First-principles data

Compound, Symmetry, Case, Method, Remark, Principal ⁹¹Zr hyperfine value (smallest in size) [MHz], Principal ⁹¹Zr hyperfine value (middle in size) [MHz], Principal ⁹¹Zr hyperfine value (largest in size) [MHz]
monoclinic ZrO2, P21/c, "Cl on O's site next to interstitial F, charge -1, spin 1/2, on the O site with 3 Zr at a mean 2.09 Å, about C1 symmetry, nucleus: Zr with 6 O at 2.12 to 2.30 Å and 1 Cl at 2.48 Å, with the most spin", HSE06, "hardly checked against measurements for such a metal; much of the isotropic part may be the PAW potential's error; the isotropic part is numerically unsure by about 3 MHz; the orbital term is left out, and may be large; the isotropic part lacks core polarization", 55.0, 70.9, 98.0
ordered Hf₀.₅Zr₀.₅O₂, "Pc, monoclinic", "N incorporated on the O sublattice next to Ta incorporated on the Hf sublattice, polar orthorhombic phase, Hf and Zr in alternate (001) planes, charge -1, spin 1/2, on the O site with 2 Hf and 2 Zr at a mean 2.19 Å, about C1 symmetry, nucleus: Zr with 7 O at 2.04 to 2.25 Å, 3.46 Å from the atom with the most spin", HSE06, hardly checked against measurements for such a metal; the isotropic part is numerically unsure by about 3 MHz; the isotropic part lacks core polarization, -11.1, -12.2, -13.2